{"compound": "TiCr2Co9", "space_group": "P4/mmm", "method": "GGA-PBEsol", "V/N [Å³/atom]": 10.4}
{"compound": "ScAgIn2", "space_group": "Pm-3m", "method": "MACE-MPA-0 (machine-learned potential)", "V/N [Å³/atom]": 21.9}